DFT-PBEsol run on Sr2TiNbO6 (P4/mmm), +1% biaxial strain in the (001) plane finished: strain normal to the (001) plane = -0.524 %